DFT results

the gas-phase reaction PbCl3 → PbCl2 + Cl
functional: a collision-limit estimate on PBE0-D3(BJ)
remark: not checked against measurements
maximum possible log10 k∞ at 200 °C, k∞ in s⁻¹: 3.4
maximum possible log10 k∞ at 300 °C, k∞ in s⁻¹: 5.7
maximum possible log10 k∞ at 400 °C, k∞ in s⁻¹: 7.2

an adlayer of CH3O on Ni-terminated δ-Ni2Si(100) (axes b < a < c), 1.05 nm² cell
functional: rev-vdW-DF2
remark: not checked against measurements
ΔE_f per adsorbate at θ = 1.0 nm⁻² (ref. CH₄(g), H₂O(g), H₂(g)): 0.33 eV
ΔE_f per adsorbate at θ = 2.9 nm⁻² (ref. CH₄(g), H₂O(g), H₂(g)): 0.34 eV
ΔE_f per adsorbate at θ = 3.8 nm⁻² (ref. CH₄(g), H₂O(g), H₂(g)): 0.37 eV
ΔE_f per adsorbate at θ = 5.7 nm⁻² (ref. CH₄(g), H₂O(g), H₂(g)): 0.49 eV
ΔE_f per adsorbate at θ = 7.6 nm⁻² (ref. CH₄(g), H₂O(g), H₂(g)): 0.57 eV
ΔE_f per adsorbate at θ = 10.5 nm⁻² (ref. CH₄(g), H₂O(g), H₂(g)): 0.98 eV

hafnium oxide (space group Pca2₁), Y_Hf, in the growth that favours it most, with chemical potentials relative to the elements of -8.42 eV for Y and -9.15 eV for Hf
functional: r2SCAN with HSE06 band edges
remark: not checked against measurements
formation energy E_f of the defect with charge +1 for a Fermi level at the top of the valence band: 1.65 eV
formation energy E_f of the defect with charge -1 for a Fermi level at the top of the valence band: 2.81 eV
defect formation energy E^f for a mid-gap Fermi level: -0.23 eV

the reaction SiN(CH3)2* + H* → HN(CH3)2* + Si* on Si/Ti-terminated C54-TiSi2(131) (axes a < b < c)
functional: harmonic transition-state theory on r2SCAN+rVV10//rev-vdW-DF2
remark: the same calculation in rev-vdW-DF2 missed its lab check on barriers
log10 of the forward rate coefficient in s⁻¹ per surface site at 200 °C, for unit coverages of the reactants: 1.7
log10 of the forward rate coefficient in s⁻¹ per surface site at 300 °C, for unit coverages of the reactants: 3.9
log10 of the forward rate coefficient in s⁻¹ per surface site at 400 °C, for unit coverages of the reactants: 5.4
300 °C reverse rate constant per site at unit coverages, log10(k/s⁻¹): 2.3

α-quartz silica (space group P3₂21), Sᵢ, in the lowest form on its migration path
functional: HSE06
remark: a rival form or path lies close; not checked against measurements
defect relaxation volume for q = 0: 41.1 Å3

amorphous InGaZnO4 (cooled at 3 K/ps), Zn atom (bonded to 4 O at 1.94 to 2.01 Å), defect-free, quenched sample 3
functional: r2SCAN with semicore states
remark: such values missed their lab check; a learned potential made the glass
⁶⁷Zn quadrupolar coupling constant C_Q: 15.4 MHz

Si(100)-(2×1), with one Cl on each dimer atom, etch step (*Si)SiCl3 + HCl(g) → *SiH + SiCl4(g) (HCl breaking the last Si-Si back bond; once the site has reacted with 2 HCl), 1.18 nm² cell
functional: transition-state theory on RPBE//r2SCAN+rVV10
remark: r2SCAN+rVV10 missed its lab check on barriers; a higher saddle may lie on the way; a lower path may exist; includes the strain of a crowded layer; other bonds change too
log10 of the pseudo-first-order rate constant in s⁻¹ per free site, from the gas at 1 Torr and 25 °C: -34.6
log10 of the pseudo-first-order rate constant in s⁻¹ per free site, from the gas at 1 Torr and 250 °C: -18.5
log10 of the pseudo-first-order rate constant in s⁻¹ per free site, from the gas at 1 Torr and 600 °C: -9.8

bare Ru(0001), (cyclopentadienyl)tris(dimethylamido)hafnium adsorbed on a full inhibitor layer of butylphosphonic acid (bound by BuPO3H2 → PC4H10O3* + ½ H2; 5.7 per nm²), 1.57 nm² cell
functional: transition-state theory on r2SCAN+rVV10
remark: not checked against measurements; the reference layer relaxed to a lower form; with estimated vibrations
activation energy of non-dissociative desorption at 250 °C (Arrhenius): 0.64 eV
log₁₀ of the Arrhenius prefactor for desorption of the intact molecule, in s⁻¹, at 250 °C: 19.1
log10 of the rate coefficient for molecular desorption in s⁻¹ at 150 °C: 11.5
log10 of the rate coefficient for molecular desorption in s⁻¹ at 250 °C: 13.0

gas-phase reaction Si(OCH3)3(CH2CH2CH3) + Si(O)(OSiH3)3 → Si(OCH3)3(CH2CH2CH2) + Si(OH)(OSiH3)3, second reactant: a molecular model of a non-bridging oxygen, which is an Si-O radical; surface modeled: silica
functional: PW6B95-D3(BJ)//ωB97X-D3(BJ)
remark: not checked against measurements
enthalpy of reaction at 298 K: -80.8 kJ mol⁻¹

In-Ga-Zn oxide (amorphous, 4:2:3 metal atomic ratio), O atom (bonded to 2 In and 1 Ga; 3.23 Å from the defect) at an O vacancy holding one H (charge +1; as H on metal; the missing O was bonded to 2 In and 1 Ga; nearest metals Ga at 1.7 Å, In at 2.2 Å, In at 2.3 Å, Zn at 2.7 Å and Zn at 3.5 Å)
functional: r2SCAN
remark: such values missed their lab check; a learned potential made the glass
¹⁷O QCC (C_Q): 5.42 MHz
asymmetry parameter η of the electric field gradient tensor: 0.29

gas-phase reaction MoHF3 → MoF2 + HF
functional: PBE0-D3(BJ)
absolute value of the TS imaginary frequency: 344 1/cm
length of the Mo-H bond being cleaved at the first-order saddle point: 2.090 angstrom
length of the Mo-F bond being cleaved at the first-order saddle point: 2.211 angstrom
r‡(F···H), forming: 0.998 angstrom

AlN(0001), with NH2 on three in four of the top Al atoms and NH3 on the rest, reaction N-H* + HfCp(OMe)3 → N-Hf(OMe)3* + CpH (HfCp(OMe)3 = (cyclopentadienyl)trimethoxohafnium), 1.00 nm² cell, gas at 10 Pa
functional: transition-state theory on optB88-vdW//r2SCAN+rVV10
remark: r2SCAN+rVV10 missed its lab check on sticking probabilities; a lower path may exist; the polar slab has an unscreened field; with estimated vibrations
log₁₀ of the net reaction rate per surface site (s⁻¹) at 150 °C, side reactions ignored: -15.3
log₁₀ of the net reaction rate per surface site (s⁻¹) at 250 °C, side reactions ignored: -13.4
log₁₀ of the net reaction rate per surface site (s⁻¹) at 350 °C, side reactions ignored: -12.1
log₁₀ of the net reaction rate per surface site (s⁻¹) at 450 °C, side reactions ignored: -11.1

SiC (space group P63mc), In on Si's site at the single Shockley stacking fault (3,1) on (0001), 4H polytype, Zhdanov numbers counted towards the Si face, charge -1, relative to its hexagonal site in the bulk on the polar fault's lower-energy side
functional: PBEsol on rescaled r2SCAN geometries (VASP)
remark: not checked against measurements; uncertain by about 0.005 eV from the potential step across the fault
relative defect energy ΔE at a cubic (k) site 0.9 Å from the fault mid-plane towards the anion-polar face: 0.023 eV
site energy at 1.6 Å from the fault center toward the cation face (hexagonal stacking): -0.067 eV

one Ti atom on free-standing monolayer h-BN with a four-atom hole (one B and its three neighbours), where it lands, in a periodic sheet of 68 atoms
functional: HSE06+rVV10 on r2SCAN+rVV10 geometries
HOMO energy relative to the vacuum level on the atom's side: -3.37 eV
LUMO energy relative to the vacuum level on the atom's side: -2.35 eV

zincblende cadmium sulfide (space group F4̄3m), Znᵢ
functional: HSE06
nearest-neighbour Zn–S distance, charge state +2: 2.39 angstrom

monolayer of NbOBr₂ isostructural with NbOI₂, at +2% biaxial strain, uniform polarization reversal at fixed lattice
functional: r2SCAN
remark: not checked against measurements
switching barrier: 93.27 meV per 8-atom cell

elementary step CH₃CH₂OH* + Cl* ⟶ CH₃CH₂O* + HCl* on Cl-precovered Rh(111) at 6.0 Cl per nm², 1.01 nm² cell
functional: r2SCAN+rVV10//rev-vdW-DF2
remark: the same calculation in rev-vdW-DF2 missed its lab check on clean surfaces' barriers; the slab's lower magnetic state isn't used
E_a relative to separately adsorbed reactants: 1.80 eV
reverse activation barrier from the separately adsorbed products: 0.70 eV
ΔΔE_TS (covered − clean, each vs. gas phase): 0.44 eV

pristine Mo(110) compared to a-SiO₂ with a surface OH density of 4.1 per nm², initial uptake of MoCl5 after the inhibitor butyl(dimethylamino)dimethylsilane (100 Pa; a layer with a one-molecule gap in each cell wherever it stays), precursor at 10 Pa
functional: transition-state theory on optB88-vdW//r2SCAN+rVV10 (no better than guessing on published processes)
remark: r2SCAN+rVV10 missed its lab check on sticking probabilities; first steps on ideal surfaces, not a film's selectivity; one patch of a glass that a learned potential made; the slab has a lower form; this approach missed its lab check on selectivity; uptake on Mo(110) is rough; uptake on SiO2 is rough
log10 of the uptake selectivity for Mo(110) over SiO₂ (ratio of rates) at 250 °C: 3.4
log10 of the uptake selectivity for Mo(110) over SiO₂ (ratio of rates) at 400 °C: 3.8

ZrCl4 adsorbed on Si0.5Ge0.5(100)-(2×1), with one H on each dimer atom, coverage 0.82 per nm², intact
functional: r2SCAN+rVV10
remark: one random arrangement of the alloy
deformation energy of the surface: 0.03 eV
ΔE_def of the adsorbate: 0.10 eV
adsorbate-slab interaction energy, excluding deformation energies: -0.65 eV
adsorption energy contribution from nonlocal vdW correlation: -0.38 eV
adsorption ΔZPE: 0.01 eV
highest-frequency harmonic mode of the adsorbate: 412 1/cm

Mn(OAc)⁺ + OAc⁻ channel in the electron-impact ion-pair dissociation of gas-phase Mn(OAc)₂
functional: B2GP-PLYP-D3(BJ)//ωB97X-D3(BJ)
remark: not checked against measurements
thermodynamic threshold energy at 0 K: 8.70 eV

short-circuited IrO₂(100)/Pca2_1-Hf₀.₅Zr₀.₅O₂(001)/IrO₂(100) heterostructure with each electrode terminated by its O plane, 8 cation planes thick, ordered alloy, rutile IrO2 strained to fit the film, abrupt single-domain model, polarization counted from cubic fluorite, polarized from bottom to top, with one O moved from the film's outermost layer into the electrode at the bottom interface, one per 79 Å², neutral cell
functional: r2SCAN+rVV10
remark: not checked against measurements; the defect is spread over several sites; the film became distorted at an interface
relaxed vacancy–Zr nearest-neighbor distance: 2.56 angstrom
relaxed vacancy–O nearest-neighbor distance: 1.72 angstrom
relaxed vacancy–Hf nearest-neighbor distance: 2.09 angstrom
distance from the moved O to the nearest O (after relaxation): 1.42 Å
distance from the moved O to the nearest Ir (after relaxation): 1.87 Å

Cl + Sc system (two neutral atoms in free space), lowest electronic state found, relative to the separate atoms
functional: scalar-relativistic r2SCAN
remark: not checked against measurements
pair potential V(r) at r = 0.45 Å: 1074.4 eV
pair potential V(r) at r = 0.5 Å: 808.4 eV
pair potential V(r) at r = 0.6 Å: 488.0 eV
pair potential V(r) at r = 0.7 Å: 314.1 eV
pair potential V(r) at r = 0.8 Å: 198.0 eV
pair potential V(r) at r = 0.9 Å: 122.7 eV

the reaction Mo((CH3)3CN)Cl2* → MoCl2* + (CH3)3CN* on Mo(110)
functional: harmonic transition-state theory on rev-vdW-DF2
remark: this method missed its lab check on barriers
300 °C reverse rate constant per site at unit coverages, log10(k/s⁻¹): 0.1

formation of MoO₂I and CH₃I from MoO₂I₂ and CH₃ via gas-phase abstraction
functional: transition-state theory with Eckart tunneling on ωB97M-V//ωB97X-D3(BJ)
remark: not checked against measurements; part of the path wasn't followed, so the barrier may be higher
decadic logarithm of the fraction of reactive collisions in the infinite-pressure limit at 100 °C: -6.9
decadic logarithm of the fraction of reactive collisions in the infinite-pressure limit at 200 °C: -6.2
decadic logarithm of the fraction of reactive collisions in the infinite-pressure limit at 300 °C: -5.7
decadic logarithm of the fraction of reactive collisions in the infinite-pressure limit at 400 °C: -5.4

gaseous Si(O)HMe⁺, doublet, cation of: hydrido(methyl)oxosilicon
functional: ωB97X-D3(BJ)
remark: the ion is at best metastable
Si–O interatomic distance: 1.613 angstrom
distance from the silicon centre to a ligand hydrogen atom: 1.470 angstrom
Si–C interatomic distance: 1.816 angstrom
∠C–Si–H: 130 °
∠C–Si–O: 119 °
∠H–Si–O: 111 °

amorphous Ga₂O₃ (a-Ga₂O₃), Ga atom (bonded to 4 O; 3.59 Å from the defect) at an O vacancy holding two H (charge +2; as one H on metal and a hydroxyl; the missing O was bonded to 4 Ga; nearest metals Ga at 1.8 Å, Ga at 2.1 Å, Ga at 2.2 Å, Ga at 2.4 Å and Ga at 3.3 Å)
functional: LAK on r2SCAN geometries
remark: such values missed their lab check; a learned potential made the glass
⁷¹Ga quadrupolar coupling constant C_Q: -17.8 MHz

a shorted capacitor of wurtzite Al0.67Sc0.33N (0001) between Pt(111) electrodes, 8 cation planes thick, ordered alloy with zigzag chains of the rarer cation, fcc Pt strained to fit the film, abrupt single-domain model, with 1/3 N removed for each outermost cation at its top interface, polarized toward the top interface, planes counted from the interface that the polarization points away from
functional: r2SCAN+rVV10
remark: not checked against measurements
out-of-plane polar cation–anion displacement in cation layer 1: 0.39 angstrom
out-of-plane polar cation–anion displacement in cation layer 2: 0.46 angstrom
out-of-plane polar cation–anion displacement in cation layer 3: 0.45 angstrom
out-of-plane polar cation–anion displacement in cation layer 4: 0.45 angstrom
out-of-plane polar cation–anion displacement in cation layer 5: 0.46 angstrom
out-of-plane polar cation–anion displacement in cation layer 6: 0.46 angstrom

Na + Co system (two neutral atoms in free space), lowest electronic state found, relative to the separate atoms
functional: scalar-relativistic CCSD(T)
remark: not checked against measurements
pair potential V(r) at r = 1.1 Å: 30.13 eV
pair potential V(r) at r = 1.2 Å: 19.08 eV
pair potential V(r) at r = 1.3 Å: 12.43 eV
pair potential V(r) at r = 1.4 Å: 7.960 eV
pair potential V(r) at r = 1.5 Å: 5.148 eV
pair potential V(r) at r = 1.6 Å: 3.314 eV

GaN (space group P63mc) doped with 1.2×10²¹ cm⁻³ Sn (2.78% of the Ga sublattice), periodic array of neutral dopants, at the undoped r2SCAN lattice, no spin-orbit coupling
functional: HSE06 on r2SCAN geometries
remark: this method missed its lab check
m_opt,∥c (undoped host, RBA, matched electron concentration): 0.413 m_0
rigid-band optical mass m*_opt perpendicular to c of the undoped crystal at matched electron density: 0.465 m_0

In-Ga-Zn oxide (amorphous, 3:2:1 metal atomic ratio), In atom (with a share of the trapped electrons; neighbours O at 2.07, 2.18, 2.22, 2.31 and 2.48 Å; nearest metal In at 2.87 Å; 4.16 Å from the defect) at interstitial H (charge -1; as a hydroxyl; nearest metals Zn at 2.5 Å, Ga at 2.5 Å, In at 2.7 Å, In at 2.8 Å and Ga at 3.0 Å)
functional: HSE06 on r2SCAN geometries
remark: such values missed their lab check, which had only other elements; a learned potential made the glass; metals trap two of the electrons, and in HSE06 such forms are almost never as stable as charge +1
¹¹⁵In C_Q: -282 MHz
asymmetry parameter η of the electric field gradient tensor: 0.79

gas-phase reaction WCl(NH2)5 → WCl(NH2)4 + NH2
functional: a collision-limit estimate on ωB97M-V//PBE0-D3(BJ)
remark: not checked against measurements
maximum possible log10 k∞ at 200 °C, k∞ in s⁻¹: -0.5
maximum possible log10 k∞ at 300 °C, k∞ in s⁻¹: 3.0
maximum possible log10 k∞ at 400 °C, k∞ in s⁻¹: 5.4

Ge(100)-(2×1), with one H on each dimer atom, etch step (*Ge)2(*GeH)GeH + HBr(g) → (*Ge)2GeHBr + *GeH2 (HBr breaking the Ge-Ge dimer bond), 1.28 nm² cell
functional: r2SCAN+rVV10
remark: this method missed its lab check on barriers; a lower path may exist
reaction barrier measured from the adsorbed initial state: 1.16 eV
E_TS (relative to separated reactants): 0.99 eV
ΔE‡_rev: 1.72 eV
largest energy rise from any state to a later one on the reaction profile (overall barrier): 1.16 eV